Computed values

BaMgAuZn in R3m, neutral Mg-on-Au antisite, 32-atom cell, from the pure elements | PET-OMat-S (machine-learned potential) | formation energy 1.71 eV
V6WMn in P4/mmm | r2SCAN+rVV10 | density of states within about 0.4 eV of the Fermi level 1.174 states/eV per atom
CsYMnBr6 in P312, K substituting for Cs, 1 in 6 | DFT (r2SCAN) | lattice constant a 7.105 Å | lattice constant c 8.067 Å | mean distance from the doped site to its 6 nearest neighbours 3.497 Å | change in volume per atom -1.684 %
Sn2GaPtBa in I4mm, #107, K incorporated on the Ba sublattice, 1 in 5 | DFT (r2SCAN) | density of states within about 0.4 eV of the Fermi level 0.379 states/eV per atom
La4NS3Cl3 in P63mc, #186, Ge incorporated on the N sublattice, 1 in 4 | DFT (r2SCAN) | lattice constant a 9.558 Å | lattice constant c 7.132 Å | mean distance from the doped site to its 4 nearest neighbours 2.716 Å | change in volume per atom 3.661 %
MoNb4CN4 in P3m1, #156, neutral missing Nb atom (site 4 of 4), 40-atom cell | DFT (r2SCAN) | density of states within about 0.4 eV of the Fermi level 0.263 states/eV per atom
Ga2Ni4Y2Sr(010) surface in C2/m, #12, 4.1 Å film | DFT (r2SCAN) | mean distance to the nearest neighbour 2.513 Å | distance between the film's outermost nuclei 2.893 Å | shortest distance between two atoms 2.360 Å
Mg6Y6PdPtAg2Al2 in P-6 | SevenNet-0 (machine-learned potential) | formation energy -0.50 eV/atom
PtCo4Fe in P6/mmm, #191 | EAM (force field) | volume 11.6 Å³/atom
SnRh6Mg5 in C2/m, #12 | hybrid DFT (HSE06) | density of states within about 0.4 eV of the Fermi level 0.312 states/eV per atom
SrAu6Ge in R-3m, (11-20) surface, 17.1 Å film | PET-OMat-S (machine-learned potential) | surface energy 0.63 J/m2
PdSmP in P63/mmc, #194 | hybrid DFT (HSE06) | magnetic moment 1.71 μB/atom